Relaxed structures from a DFT study of Co on B's site in Al7BN8 (Cm)

They can include metastable forms and reference structures, such as a clean host or a free molecule. Learned potentials proposed many of the starting structures, and made any amorphous part.

A periodic cell (Al105B14CoN120, charge +1, atomic moments summing to 4.4 μB), relaxed in r2SCAN:
240
Lattice="9.7746 -9.1373 5.2844 -9.7746 -9.1373 -5.2844 4.8652 -9.1373 -10.5552" pbc="T T T"
N -1.785 -19.874 -13.195
Al -4.888 -16.691 -13.167
N -1.784 -16.676 -13.195
Al 0.056 -22.868 -13.135
Al 0.056 -13.681 -13.135
N 0.818 -21.341 -12.281
Co -2.367 -18.275 -12.292
N 0.605 -18.275 -12.27
N -4.241 -15.226 -12.277
N 0.818 -15.208 -12.281
Al -2.404 -15.143 -12.256
N 2.969 -21.327 -10.672
N 2.969 -15.222 -10.672
N -1.922 -12.179 -10.681
Al 4.867 -21.32 -10.551
Al -4.907 -15.227 -10.557
Al 4.867 -15.229 -10.551
Al -0.024 -12.181 -10.556
Al 4.861 -9.137 -10.554
N 3.119 -24.368 -10.531
Al 0.119 -21.327 -10.529
N -1.855 -18.275 -10.451
Al 0.048 -18.274 -10.506
N 3.108 -18.274 -10.529
N -1.764 -15.229 -10.533
Al 0.119 -15.222 -10.528
N 3.119 -12.181 -10.531
Al 2.463 -10.693 -9.652
N 5.486 -25.909 -9.635
Al 2.477 -22.88 -9.64
N 5.484 -22.819 -9.631
N 0.618 -19.79 -9.622
Al 2.498 -19.775 -9.633
N 5.477 -19.821 -9.631
N 0.618 -16.76 -9.621
Al 2.498 -16.774 -9.633
N -4.285 -16.727 -9.632
Al -2.409 -16.673 -9.572
N 5.477 -16.729 -9.631
N -4.28 -13.734 -9.642
Al -2.399 -13.727 -9.638
N 0.597 -13.675 -9.632
Al 2.478 -13.67 -9.64
N 5.484 -13.731 -9.631
N 0.59 -10.685 -9.637
N 5.486 -10.64 -9.636
Al 4.941 -22.842 -7.855
Al 4.944 -19.784 -7.851
Al 4.944 -16.766 -7.851
Al -4.82 -13.696 -7.863
Al 0.062 -13.718 -7.853
Al 4.941 -13.706 -7.855
Al -4.818 -10.673 -7.864
Al 4.886 -10.72 -7.883
Al 0.06 -10.649 -7.857
N 3.026 -22.97 -7.796
N 7.913 -22.675 -7.798
N 7.909 -19.913 -7.797
Al 0.071 -19.815 -7.843
Al 9.828 -19.805 -7.849
N 3.029 -19.672 -7.791
N 3.029 -16.877 -7.791
Al 0.071 -16.735 -7.842
Al 9.828 -16.746 -7.849
N -1.849 -16.611 -7.763
N 7.909 -16.636 -7.797
N 7.913 -13.874 -7.798
N -1.855 -13.832 -7.795
N 3.026 -13.58 -7.796
N -6.736 -10.79 -7.806
N 2.999 -10.795 -7.804
N -1.855 -10.533 -7.8
N 2.999 -7.479 -7.804
N 0.654 -21.326 -6.985
Al 2.493 -21.321 -6.976
N 5.696 -21.315 -7.011
B 7.327 -21.3 -6.996
N 10.418 -21.314 -6.984
N 0.812 -18.275 -7.009
B 2.444 -18.275 -6.991
N 5.532 -18.275 -6.988
Al 7.37 -18.275 -6.975
N 10.58 -18.275 -7.005
N -4.07 -15.227 -7.012
B -2.438 -15.223 -6.978
N 0.654 -15.224 -6.984
Al 2.493 -15.228 -6.976
N 5.696 -15.234 -7.011
B 7.327 -15.25 -6.997
N 10.418 -15.236 -6.985
Al 7.371 -12.269 -6.972
B -7.319 -12.196 -7.017
N -4.23 -12.186 -7.003
Al -2.391 -12.182 -6.985
N 0.806 -12.185 -7.01
B 2.43 -12.188 -6.995
N 5.534 -12.185 -6.993
N -4.069 -9.137 -7.023
B -2.438 -9.137 -7.002
N 0.647 -9.137 -6.992
Al 2.485 -9.137 -6.979
N 5.508 -9.137 -7.015
N 2.97 -18.274 -5.396
N 12.738 -18.275 -5.387
N -1.912 -15.225 -5.387
N 7.852 -15.233 -5.397
N -6.786 -12.206 -5.433
N 2.969 -12.178 -5.399
N -1.905 -9.137 -5.405
N 2.969 -6.096 -5.399
N 3.131 -21.322 -5.253
Al 5.006 -21.32 -5.253
Al 4.87 -18.275 -5.273
N 8.006 -18.274 -5.251
Al 9.88 -18.274 -5.251
Al -0.011 -15.227 -5.271
N 3.131 -15.227 -5.253
Al 5.006 -15.229 -5.253
Al 9.751 -15.231 -5.272
Al -4.885 -12.189 -5.289
N -1.755 -12.191 -5.259
Al 0.118 -12.187 -5.254
Al 4.868 -12.184 -5.273
N -6.632 -9.137 -5.26
Al -4.748 -9.137 -5.267
Al -0.009 -9.137 -5.276
Al 0.118 -6.087 -5.254
Al 0.124 -18.275 -5.248
N 8.011 -12.183 -5.249
N 3.093 -9.137 -5.239
Al 4.947 -9.137 -5.201
N 0.609 -19.824 -4.354
Al 2.49 -19.831 -4.365
N 5.491 -19.772 -4.357
Al 7.371 -19.763 -4.359
Al -2.395 -16.784 -4.359
N 5.491 -16.777 -4.357
Al 7.371 -16.785 -4.358
N 0.609 -16.725 -4.354
Al 2.49 -16.718 -4.365
N 10.364 -16.727 -4.353
Al 12.238 -16.719 -4.368
N -4.279 -13.68 -4.357
Al -2.395 -13.673 -4.36
N 0.608 -13.73 -4.354
Al 2.488 -13.737 -4.369
N 5.495 -13.677 -4.357
Al 7.374 -13.685 -4.354
Al -7.279 -10.666 -4.445
N -4.252 -10.687 -4.381
Al -2.374 -10.692 -4.379
N 0.592 -10.638 -4.35
Al 2.468 -10.634 -4.356
Al -7.279 -7.608 -4.445
N -4.252 -7.588 -4.381
Al -2.374 -7.581 -4.379
N 0.592 -7.636 -4.35
Al 2.468 -7.64 -4.356
N 0.609 -4.544 -4.354
Al 2.488 -4.537 -4.368
N 10.371 -13.736 -4.348
N 5.489 -10.685 -4.348
Al 7.366 -10.739 -4.288
Al 0.074 -16.764 -2.576
Al 9.835 -16.763 -2.572
Al 4.957 -16.738 -2.58
Al 0.073 -13.692 -2.578
Al 4.955 -13.715 -2.579
Al 9.836 -13.694 -2.569
Al -4.732 -10.692 -2.603
Al 0.06 -10.67 -2.571
Al 4.945 -10.651 -2.563
Al -4.731 -7.583 -2.602
Al 0.06 -7.605 -2.571
Al 4.945 -7.623 -2.563
Al 0.073 -4.583 -2.578
N -1.843 -16.878 -2.517
N 7.919 -16.878 -2.515
N 3.039 -16.622 -2.521
N 3.037 -13.823 -2.529
N -1.843 -13.582 -2.518
N 7.92 -13.579 -2.511
N -1.862 -10.785 -2.518
N 7.926 -10.801 -2.479
N 3.032 -10.535 -2.519
N 3.031 -7.739 -2.518
N -1.862 -7.489 -2.518
N -1.843 -4.693 -2.518
N 3.038 -4.451 -2.529
N 0.664 -18.275 -1.71
Al 2.505 -18.275 -1.714
Al -2.382 -15.232 -1.703
N 0.824 -15.226 -1.739
B 2.455 -15.216 -1.733
N 5.544 -15.225 -1.718
Al 7.384 -15.23 -1.701
N 10.581 -15.227 -1.726
B 12.204 -15.224 -1.71
B -2.421 -12.198 -1.711
N 0.656 -12.18 -1.713
Al 2.496 -12.182 -1.701
N 5.705 -12.184 -1.728
B 7.337 -12.189 -1.694
Al -2.39 -9.137 -1.699
N 0.816 -9.137 -1.734
B 2.448 -9.137 -1.716
N 5.541 -9.137 -1.71
Al 7.383 -9.137 -1.684
B -2.421 -6.076 -1.711
N 0.655 -6.095 -1.713
Al 2.496 -6.092 -1.701
Al -2.382 -3.043 -1.703
N 0.824 -3.048 -1.739
N 2.988 -15.206 -0.149
N 7.863 -12.187 -0.103
N 2.979 -9.137 -0.121
Al 0.127 -15.22 0.015
Al 4.889 -15.223 -0.005
N 8.019 -15.221 0.025
N 3.138 -12.175 0.022
Al 5.015 -12.181 0.029
Al 9.763 -12.185 0.014
Al 0.126 -9.137 0.023
Al 4.879 -9.138 0.008
N 8.021 -9.137 0.038
N 3.138 -6.1 0.022
Al 5.015 -6.094 0.029
Al 0.127 -3.054 0.014
Al 2.5 -13.663 0.908
N 5.496 -13.732 0.928
Al 7.379 -13.738 0.924
Al 2.494 -10.688 0.914
N 5.498 -10.633 0.928
Al 7.38 -10.628 0.925
Al 2.494 -7.586 0.914
N 5.498 -7.642 0.928
Al 2.5 -4.612 0.908
Al 9.848 -10.648 2.708
N 7.931 -10.534 2.767
B 7.345 -9.137 3.566

A periodic cell (Al42B5CoN48, charge +2), relaxed in HSE06 with forces of up to 0.14 eV/Å left:
96
Lattice="9.7657 0 0.0055 4.8829 -9.1373 0.0027 -0.0177 0 -10.5579" pbc="T T T"
N 8.001 -9.134 -10.541
Al 9.885 -9.134 -10.541
Al 4.995 -6.074 -10.547
N 12.89 -6.087 -10.534
Al 9.878 -3.056 -10.544
N 8.007 -3.044 -10.536
Al 7.34 -7.621 -9.736
Al 12.247 -7.58 -9.67
Al 7.364 -1.551 -9.673
Al 2.458 -1.51 -9.737
N 5.476 -7.632 -9.64
N 10.366 -7.582 -9.646
Al 2.477 -4.609 -9.65
N 10.363 -4.592 -9.628
N 5.48 -4.537 -9.631
Al 7.36 -4.523 -9.647
N 5.482 -1.548 -9.648
N 10.359 -1.497 -9.636
N 7.961 -7.644 -7.853
Al 9.935 -7.593 -7.865
Al 4.897 -7.54 -7.892
Al 4.946 -4.573 -7.861
Al 9.829 -4.557 -7.858
Al 9.78 -1.589 -7.888
N 3.078 -1.487 -7.855
Al 5.051 -1.536 -7.868
N 12.772 -7.483 -7.8
N 3.032 -4.718 -7.798
N 7.914 -4.415 -7.795
N 7.885 -1.649 -7.802
N 5.623 -9.134 -7.007
Co 7.412 -9.133 -7.017
N 10.406 -9.133 -6.987
Al 12.267 -9.134 -6.976
N 5.532 -6.088 -6.991
N 10.593 -6.073 -6.998
B 12.214 -6.081 -6.981
Al 7.356 -6.001 -6.953
Al 2.474 -3.128 -6.956
N 5.709 -3.056 -7.003
B 7.334 -3.045 -6.984
N 10.415 -3.042 -6.988
N 12.735 -6.089 -5.407
N 7.851 -3.04 -5.409
N 7.891 -9.135 -5.297
Al 4.864 -6.083 -5.271
N 8.009 -6.083 -5.25
N 3.126 -3.047 -5.253
Al 9.746 -3.046 -5.269
Al 4.966 -9.134 -5.184
Al 9.84 -9.134 -5.24
N 12.876 -9.132 -5.245
Al 9.892 -6.081 -5.245
Al 5.009 -3.048 -5.249
N 5.491 -4.593 -4.357
Al 7.372 -4.584 -4.352
Al 2.489 -4.547 -4.353
N 10.374 -4.535 -4.354
N 5.486 -7.581 -4.347
N 10.378 -7.626 -4.346
Al 12.259 -7.63 -4.346
Al 7.352 -7.511 -4.298
Al 2.469 -1.62 -4.299
N 5.495 -1.504 -4.349
Al 7.377 -1.497 -4.349
N 10.369 -1.548 -4.344
Al 4.948 -7.618 -2.558
Al 9.847 -7.595 -2.563
Al 4.956 -4.551 -2.576
Al 9.838 -4.578 -2.574
Al 4.963 -1.534 -2.566
Al 9.83 -1.513 -2.554
N 12.801 -7.743 -2.511
N 7.926 -7.472 -2.499
N 7.918 -4.698 -2.515
N 3.035 -4.432 -2.517
N 3.041 -1.659 -2.501
N 7.918 -1.388 -2.513
N 5.546 -9.133 -1.711
Al 7.383 -9.134 -1.716
N 10.594 -9.133 -1.735
B 12.219 -9.134 -1.723
N 5.715 -6.082 -1.737
B 7.335 -6.066 -1.721
N 10.43 -6.084 -1.71
Al 12.266 -6.086 -1.7
B 2.452 -3.066 -1.723
N 5.547 -3.045 -1.714
Al 7.384 -3.044 -1.702
N 10.597 -3.046 -1.733
N 12.74 -9.134 -0.127
N 7.863 -6.071 -0.133
N 2.98 -3.061 -0.134
Al 14.634 -9.134 0
Al 9.764 -6.079 -0.004
Al 4.882 -3.051 -0.007

A periodic cell (Al42B5CoN48, net moment 4 μB), relaxed in HSE06:
96
Lattice="9.7657 0 0.0055 4.8829 -9.1373 0.0027 -0.0177 0 -10.5579" pbc="T T T"
Al -0.006 0 -10.557
Al 5.004 -6.084 -10.539
N 12.897 -6.09 -10.536
Al 9.886 -3.054 -10.537
N 8.014 -3.047 -10.538
N 3.12 0 -10.527
Al 5.004 0 -10.541
Al 7.366 -7.6 -9.698
N 10.392 -7.588 -9.665
Al 12.258 -7.585 -9.663
Al 7.374 -1.553 -9.667
Al 2.483 -1.538 -9.702
N 5.509 -1.55 -9.668
N 5.481 -7.633 -9.633
Al 2.484 -4.614 -9.644
N 10.366 -4.598 -9.626
N 5.484 -4.54 -9.628
Al 7.367 -4.524 -9.641
N 10.364 -1.504 -9.631
Al 4.889 -7.581 -7.864
Al 9.895 -7.578 -7.883
N 8.013 -7.508 -7.94
Al 4.945 -4.587 -7.852
N 3.129 -1.63 -7.944
Al 5.011 -1.56 -7.886
Al 9.771 -1.558 -7.862
N 12.749 -7.481 -7.801
N 3.028 -4.748 -7.794
Al 9.828 -4.552 -7.849
N 7.911 -4.39 -7.79
N 7.865 -1.657 -7.805
N 5.539 -6.097 -6.994
N 10.598 -6.071 -6.999
B 12.213 -6.088 -7.001
Al 7.381 -6.025 -6.989
Al 2.498 -3.113 -6.992
N 5.715 -3.067 -7.002
B 7.33 -3.049 -7.004
N 10.422 -3.041 -6.992
N 0.58 -0.001 -7.01
Co 2.537 0 -7.008
N 5.484 -0.001 -6.989
Al 7.361 0 -6.973
N 12.747 -6.095 -5.399
N 7.865 -3.043 -5.402
Al 4.878 -6.096 -5.276
N 8.008 -6.093 -5.255
Al 9.89 -6.089 -5.251
N 3.125 -3.044 -5.258
Al 5.007 -3.05 -5.254
Al 9.761 -3.043 -5.274
Al 0.062 -0.001 -5.224
Al 4.915 0 -5.219
N 7.959 0 -5.23
N 3.032 0 -5.129
N 5.497 -4.598 -4.36
Al 7.379 -4.593 -4.367
Al 2.496 -4.545 -4.37
N 10.38 -4.54 -4.357
N 5.482 -7.591 -4.344
N 10.387 -7.618 -4.336
Al 12.257 -7.633 -4.345
Al 7.368 -7.548 -4.293
Al 2.485 -1.59 -4.296
N 5.505 -1.52 -4.34
Al 7.375 -1.505 -4.347
N 10.365 -1.547 -4.341
Al 4.955 -7.623 -2.563
Al 9.844 -7.593 -2.563
Al 4.961 -4.561 -2.582
Al 9.844 -4.577 -2.579
Al 4.961 -1.544 -2.566
Al 9.838 -1.515 -2.56
N 12.806 -7.747 -2.503
N 7.924 -7.456 -2.475
N 7.926 -4.69 -2.527
N 3.044 -4.448 -2.53
N 3.041 -1.682 -2.479
N 7.924 -1.391 -2.506
N 5.714 -6.087 -1.734
B 7.352 -6.078 -1.711
N 10.436 -6.081 -1.711
Al 12.274 -6.089 -1.7
B 2.469 -3.06 -1.714
N 5.554 -3.056 -1.714
N 10.597 -3.05 -1.731
Al 7.391 -3.049 -1.703
N 0.673 0 -1.714
Al 2.511 0 -1.7
N 5.712 0 -1.74
B 7.347 0 -1.719
N 7.866 -6.06 -0.152
N 2.983 -3.079 -0.155
N 7.88 -0.001 -0.131
Al 9.768 -6.087 -0.001
Al 4.885 -3.052 -0.005

A periodic cell (Al42B5CoN48, charge -1, net moment 3 μB), relaxed in HSE06:
96
Lattice="9.7657 0 0.0055 4.8829 -9.1373 0.0027 -0.0177 0 -10.5579" pbc="T T T"
Al 0.001 0 -10.552
Al 5.005 -6.083 -10.537
N 12.897 -6.087 -10.535
N 8.014 -3.051 -10.538
Al 9.888 -3.055 -10.535
N 3.118 0 -10.527
Al 5.002 -0.001 -10.54
Al 7.375 -7.591 -9.687
N 10.403 -7.591 -9.673
Al 12.261 -7.584 -9.66
Al 7.379 -1.554 -9.664
Al 2.492 -1.547 -9.689
N 5.52 -1.547 -9.676
N 5.483 -7.629 -9.637
Al 2.484 -4.61 -9.637
N 10.365 -4.6 -9.625
N 5.482 -4.538 -9.627
Al 7.367 -4.527 -9.634
N 10.366 -1.508 -9.634
N 8.035 -7.422 -7.977
N 3.153 -1.716 -7.98
Al 4.883 -7.589 -7.862
Al 9.878 -7.576 -7.887
Al 4.995 -1.563 -7.89
Al 9.767 -1.549 -7.86
N 12.738 -7.473 -7.803
N 3.023 -4.764 -7.789
Al 4.938 -4.583 -7.848
Al 9.821 -4.556 -7.845
N 7.906 -4.374 -7.786
N 7.856 -1.665 -7.807
N 5.535 -6.094 -6.996
N 10.6 -6.071 -6.998
B 12.21 -6.094 -7.009
Al 7.382 -6.022 -6.996
Al 2.499 -3.116 -7
N 5.718 -3.067 -7.001
B 7.327 -3.043 -7.012
N 10.419 -3.044 -6.994
N 0.491 0 -7.021
Co 2.525 0 -7.025
N 5.487 -0.001 -6.991
Al 7.372 -0.001 -6.97
N 12.752 -6.098 -5.394
N 7.87 -3.04 -5.396
Al 4.882 -6.099 -5.279
N 8.006 -6.091 -5.252
Al 9.888 -6.091 -5.254
N 3.124 -3.047 -5.255
Al 5.006 -3.047 -5.257
Al 9.765 -3.039 -5.276
Al 0.063 -0.001 -5.243
Al 4.905 -0.001 -5.213
N 7.951 0 -5.217
N 3.069 -0.001 -5.047
N 5.497 -4.597 -4.36
Al 7.38 -4.591 -4.371
Al 2.497 -4.546 -4.374
N 10.38 -4.541 -4.358
N 5.481 -7.591 -4.343
Al 7.375 -7.564 -4.295
N 10.397 -7.61 -4.332
Al 12.259 -7.632 -4.342
Al 2.492 -1.575 -4.298
N 5.515 -1.528 -4.335
Al 7.377 -1.506 -4.345
N 10.364 -1.547 -4.341
Al 4.959 -7.624 -2.566
Al 9.841 -7.592 -2.566
Al 4.962 -4.561 -2.584
Al 9.844 -4.577 -2.582
Al 4.958 -1.546 -2.57
Al 9.843 -1.514 -2.563
N 12.809 -7.747 -2.497
N 7.922 -7.442 -2.467
N 7.928 -4.683 -2.531
N 3.045 -4.455 -2.534
N 3.038 -1.695 -2.47
N 7.927 -1.39 -2.5
N 5.712 -6.085 -1.734
B 7.355 -6.077 -1.71
N 10.436 -6.08 -1.709
Al 12.274 -6.09 -1.698
B 2.472 -3.061 -1.713
N 5.553 -3.057 -1.712
N 10.595 -3.053 -1.731
Al 7.391 -3.048 -1.701
N 0.676 0 -1.714
Al 2.516 0 -1.703
N 5.711 0 -1.741
B 7.35 0 -1.716
N 7.863 -6.052 -0.162
N 2.981 -3.086 -0.166
N 7.887 0 -0.131
Al 9.764 -6.091 0.003
Al 4.881 -3.047 0

A periodic cell (Al42B5CoN48, charge -2, net moment 2 μB), relaxed in HSE06:
96
Lattice="9.7657 0 0.0055 4.8829 -9.1373 0.0027 -0.0177 0 -10.5579" pbc="T T T"
Al 4.85 -3.037 -10.55
Al 0.003 0 -10.551
Al 5.004 -6.078 -10.536
Al 9.732 -6.103 -10.546
N 12.895 -6.079 -10.531
N 8.011 -3.06 -10.535
Al 9.886 -3.06 -10.534
N 3.128 -0.001 -10.547
Al 5.007 -0.001 -10.542
Al 7.366 -7.62 -9.658
N 10.417 -7.597 -9.679
Al 12.27 -7.582 -9.656
Al 7.387 -1.556 -9.659
Al 2.483 -1.52 -9.664
N 5.534 -1.542 -9.683
N 5.472 -7.624 -9.643
Al 2.481 -4.598 -9.63
N 10.358 -4.606 -9.622
N 5.476 -4.532 -9.625
Al 7.364 -4.54 -9.627
N 10.355 -1.514 -9.642
N 8.08 -7.32 -8.023
N 3.195 -1.815 -8.024
Al 4.899 -7.596 -7.857
Al 9.881 -7.578 -7.889
Al 5.001 -1.561 -7.893
Al 9.783 -1.541 -7.856
N 12.74 -7.462 -7.804
N 3.02 -4.776 -7.782
Al 4.932 -4.575 -7.844
Al 9.812 -4.565 -7.84
N 7.901 -4.361 -7.778
N 7.859 -1.674 -7.808
Co 2.556 -0.018 -7.114
N 5.534 -6.086 -6.994
N 10.607 -6.073 -6.993
B 12.212 -6.098 -7.017
Al 7.381 -6.02 -6.994
Al 2.497 -3.122 -6.998
N 5.724 -3.065 -6.996
N 10.417 -3.051 -6.993
B 7.329 -3.04 -7.02
N 0.42 0.001 -7.02
N 5.508 -0.001 -6.991
Al 7.405 0 -6.968
N 12.756 -6.099 -5.384
N 7.874 -3.037 -5.387
Al 4.882 -6.099 -5.278
Al 9.887 -6.092 -5.256
N 3.123 -3.053 -5.251
Al 5.004 -3.046 -5.259
Al 9.765 -3.038 -5.276
N 8.006 -6.084 -5.247
Al 0.077 0.001 -5.25
Al 4.89 0.001 -5.221
N 7.952 0 -5.201
N 7.959 -9.136 -4.992
Al 2.498 -4.55 -4.372
N 5.498 -4.595 -4.358
Al 7.381 -4.586 -4.37
N 10.381 -4.542 -4.354
N 5.479 -7.587 -4.339
Al 7.373 -7.568 -4.304
N 10.4 -7.606 -4.333
Al 12.26 -7.633 -4.339
Al 2.491 -1.569 -4.305
N 5.517 -1.53 -4.336
Al 7.377 -1.504 -4.342
N 10.362 -1.55 -4.337
Al 4.958 -7.622 -2.566
Al 9.831 -7.592 -2.572
Al 4.956 -4.56 -2.583
Al 9.839 -4.577 -2.58
Al 4.949 -1.546 -2.575
Al 9.842 -1.515 -2.563
N 12.807 -7.747 -2.49
N 7.914 -7.429 -2.467
N 7.924 -4.674 -2.531
N 3.042 -4.463 -2.534
N 3.032 -1.707 -2.47
N 7.926 -1.39 -2.493
N 5.705 -6.081 -1.735
B 7.354 -6.083 -1.703
N 10.429 -6.082 -1.705
Al 12.268 -6.09 -1.692
B 2.471 -3.055 -1.706
N 5.546 -3.055 -1.709
N 10.588 -3.056 -1.731
Al 7.386 -3.047 -1.695
N 0.675 0.001 -1.717
Al 2.517 0.001 -1.716
N 5.71 0 -1.747
B 7.349 0 -1.714
N 7.851 -6.06 -0.169
N 2.969 -3.078 -0.172
N 7.892 -0.001 -0.132

A periodic cell (Al42B5CoN48, charge -3, net moment 1 μB), relaxed in HSE06 with forces of up to 0.11 eV/Å left:
96
Lattice="9.7657 0 0.0055 4.8829 -9.1373 0.0027 -0.0177 0 -10.5579" pbc="T T T"
Al 4.846 -3.04 -10.552
Al 4.882 -9.136 -10.55
N 8.003 -9.131 -10.532
Al 5 -6.079 -10.547
N 8.002 -3.066 -10.526
Al 9.878 -3.052 -10.534
Al 4.998 -0.009 -10.54
Al 7.367 -7.613 -9.655
N 10.416 -7.599 -9.689
Al 12.271 -7.581 -9.691
Al 2.484 -4.599 -9.667
N 5.527 -1.548 -9.672
N 5.472 -7.62 -9.644
N 10.359 -4.602 -9.633
N 5.48 -4.537 -9.626
Al 7.367 -4.548 -9.624
Al 7.38 -1.566 -9.644
Al 2.48 -1.509 -9.641
N 10.35 -1.51 -9.633
N 8.077 -7.322 -8.016
N 3.192 -1.804 -7.999
Al 4.893 -7.589 -7.86
Al 9.883 -7.576 -7.898
Al 9.815 -4.564 -7.85
Al 4.998 -1.56 -7.882
Al 9.778 -1.541 -7.85
N 12.738 -7.47 -7.844
N 3.02 -4.767 -7.825
Al 4.929 -4.58 -7.846
N 7.903 -4.362 -7.775
N 7.856 -1.676 -7.793
Co 2.54 -0.002 -7.125
N 5.29 -9.134 -7.016
N 10.394 -9.133 -6.989
Al 12.292 -9.122 -6.959
N 5.532 -6.086 -6.984
N 10.597 -6.07 -7.014
B 12.218 -6.097 -7.048
Al 7.379 -6.018 -6.985
Al 2.503 -3.136 -6.992
N 5.723 -3.068 -6.992
N 10.42 -3.052 -6.994
B 7.331 -3.038 -7.009
N 12.74 -6.101 -5.514
N 7.88 -3.034 -5.386
Al 4.855 -6.101 -5.255
Al 9.904 -6.093 -5.26
Al 5 -3.047 -5.254
Al 9.777 -3.044 -5.271
Al 9.786 -9.132 -5.213
N 12.829 -9.114 -5.184
N 8.015 -6.085 -5.243
N 3.12 -3.078 -5.238
Al 0.069 0.001 -5.245
N 3.087 -0.005 -4.996
N 5.507 -4.587 -4.359
Al 7.385 -4.588 -4.362
N 10.394 -4.546 -4.356
N 5.491 -7.599 -4.345
Al 7.381 -7.573 -4.298
N 10.414 -7.605 -4.334
Al 12.293 -7.569 -4.302
Al 2.53 -4.613 -4.334
Al 2.496 -1.577 -4.3
N 5.518 -1.532 -4.334
Al 7.379 -1.495 -4.336
N 10.364 -1.549 -4.336
Al 4.912 -7.595 -2.579
Al 9.854 -7.599 -2.571
Al 4.91 -4.589 -2.592
Al 9.861 -4.574 -2.58
Al 4.94 -1.557 -2.57
Al 9.835 -1.504 -2.559
N 7.931 -7.428 -2.464
N 7.938 -4.685 -2.526
N 3.007 -4.322 -2.47
N 3.027 -1.665 -2.462
N 7.922 -1.431 -2.49
N 12.777 -7.878 -2.431
Al 12.313 -6.09 -1.8
N 5.55 -9.118 -1.717
Al 7.393 -9.116 -1.708
N 5.728 -6.082 -1.728
B 7.366 -6.08 -1.705
N 10.452 -6.083 -1.717
N 5.538 -3.075 -1.712
Al 7.378 -3.071 -1.693
B 2.473 -3.022 -1.697
N 10.57 -3.034 -1.723
N 5.694 -0.026 -1.735
B 7.347 -0.041 -1.7
N 7.867 -6.06 -0.165
N 2.966 -3.047 -0.147
N 7.889 -0.03 -0.107
Al 9.768 -6.102 -0.006
N 12.911 -6.079 -0.026

A periodic cell (Al42B5CoN48, charge -4, net moment 2 μB), relaxed in HSE06:
96
Lattice="9.7657 0 0.0055 4.8829 -9.1373 0.0027 -0.0177 0 -10.5579" pbc="T T T"
Al -0.005 -0.005 -10.554
Al 9.869 -9.122 -10.536
Al 4.986 -6.096 -10.534
N 12.875 -6.069 -10.516
N 3.108 -0.011 -10.522
N 10.401 -7.586 -9.658
Al 7.368 -4.538 -9.7
Al 7.387 -1.556 -9.733
Al 2.483 -1.538 -9.663
N 5.528 -1.537 -9.703
N 5.465 -7.633 -9.625
Al 7.362 -7.636 -9.611
Al 12.255 -7.564 -9.624
Al 2.484 -4.583 -9.626
N 10.364 -4.597 -9.623
N 5.475 -4.541 -9.647
N 10.357 -1.523 -9.644
N 8.07 -7.342 -7.968
N 3.188 -1.813 -8.017
Al 9.873 -7.58 -7.866
Al 4.935 -4.578 -7.862
N 7.899 -4.379 -7.862
N 7.853 -1.66 -7.89
Al 5.002 -1.564 -7.91
Al 9.769 -1.554 -7.861
Al 4.893 -7.597 -7.844
N 12.736 -7.459 -7.777
N 3.022 -4.775 -7.778
Al 9.807 -4.556 -7.844
B 7.339 -3.043 -7.089
Co 2.539 -0.049 -7.101
N 5.538 -6.083 -6.996
N 10.606 -6.07 -6.986
B 12.217 -6.103 -6.999
Al 7.391 -5.993 -6.975
Al 2.493 -3.124 -6.981
N 5.704 -3.07 -7.041
N 10.413 -3.052 -6.977
N 0.396 -0.008 -7.018
N 5.515 -0.011 -6.992
Al 7.416 -0.033 -6.954
N 7.845 -3.033 -5.617
N 12.771 -6.105 -5.379
Al 4.907 -6.087 -5.267
Al 5.041 -3.044 -5.268
Al 9.88 -6.083 -5.245
N 8.003 -6.031 -5.218
N 3.143 -3.048 -5.248
Al 9.708 -3.035 -5.232
Al 0.064 -0.004 -5.241
Al 4.918 -0.008 -5.208
N 7.944 -0.047 -5.173
N 7.983 -9.121 -4.987
N 5.521 -4.587 -4.359
N 10.406 -4.552 -4.36
Al 2.511 -4.546 -4.361
Al 12.264 -7.654 -4.329
N 5.481 -7.589 -4.337
N 10.402 -7.601 -4.329
Al 7.383 -7.547 -4.293
Al 7.448 -4.445 -4.285
Al 2.507 -1.557 -4.297
Al 7.445 -1.642 -4.263
N 5.543 -1.535 -4.337
N 10.391 -1.531 -4.348
Al 4.942 -7.647 -2.559
Al 9.815 -7.567 -2.564
Al 5.003 -4.57 -2.58
Al 9.742 -4.516 -2.604
Al 9.745 -1.574 -2.591
Al 4.995 -1.534 -2.573
N 12.797 -7.669 -2.484
N 3.073 -4.445 -2.528
N 3.063 -1.709 -2.465
N 7.905 -7.507 -2.449
N 7.86 -4.91 -2.421
N 7.869 -1.168 -2.392
Al 7.471 -3.048 -1.911
N 10.562 -9.087 -1.723
B 12.226 -9.057 -1.686
B 7.354 -6.155 -1.678
N 5.672 -6.13 -1.714
N 10.412 -6.042 -1.712
Al 12.252 -6.042 -1.69
B 2.491 -3.056 -1.712
N 5.589 -3.054 -1.729
N 10.635 -3.056 -1.723
N 0.658 -0.039 -1.722
Al 2.501 -0.04 -1.706
N 2.998 -3.078 -0.167
N 12.768 -9.081 -0.084
N 7.846 -6.119 -0.121
N 8.029 -3.059 -0.072
Al 9.743 -6.095 0.005
Al 9.897 -3.06 -0.001
Al 4.901 -3.04 -0.027
